Computed values

- second intermediate in the aqueous cleavage of the Si-Si bond of SiH2(OH)-SiH2F (a cluster model of silicon) by OH⁻, 3 further explicit waters, etchant at 1 mol/L, associative path; at this point: with the bond broken and a new group on the center: ωB97M-V/SMD//B3LYP-D4 net atomic charge of the silicon centre from intrinsic atomic orbitals 1.37 e, IAO charge on the leaving Si 0.28 e